Calculated properties

PtFe2 (space group P-3m1) by PBEsol (remark: doubtful: it includes the strain energy of another functional's geometry) -> formation energy per atom 0.04 eV per atom
Hf2WTiO8 (space group Cmm2) by PBEsol -> formation energy per atom -3.02 eV per atom